Mg3Pt12Ag [P4/mmm, No. 123], Li substitutional on Mg (site 1 of 2), 1/6 substitution | r2SCAN+SOC | substitution energy 0.80 eV
Hf3CrCo8 [R3m, No. 160], neutral Cr antisite on the Co site (site 4 of 4), cell size N_atoms = 36 | r2SCAN | DOS near EF (about ±0.4 eV) 0.875 states/eV per atom | near-EF spin polarization -33.33 % | total magnetization of the cell 40.84 μ_B | highest spin magnetic moment among all atomic sites 3.362 μ_B
Y5CN4 [R-3m, No. 166] | r2SCAN | formation enthalpy -1.60 eV atom⁻¹
L12 Fe3Ga, Bi substitutional on Ga, 1/8 substitution | PBEsol | DOS near EF (about ±0.4 eV) 0.641 states/eV per atom | near-EF spin polarization -37.08 % | total magnetization of the cell 54.61 μ_B | highest spin magnetic moment among all atomic sites 2.353 μ_B
M-type GdTaO4 [C2/c], Rh substituting for Ta, 1 in 4 | PBEsol | total magnetization of the cell 30 μ_B | highest spin magnetic moment among all atomic sites 6.878 μ_B
Pb6S3Se2Te [P-3m1, No. 164], neutral Se vacancy, relative to the pure elements, supercell of 36 atoms | PET-OMat-S (machine-learned potential) | energy of formation 2.04 eV
NbVMo2F12 [I4/mmm, No. 139] | PET-OMat-S (machine-learned potential) (remark: not the ground state; doubtful: the cell and its end members may not have kept one structure) | VMoF6–NbMoF6 mixing energy (P4/mmm endmembers as reference) -32.61 meV/atom
InPd4Sb3 [Imm2, No. 44] | PBEsol | formation enthalpy -0.47 eV atom⁻¹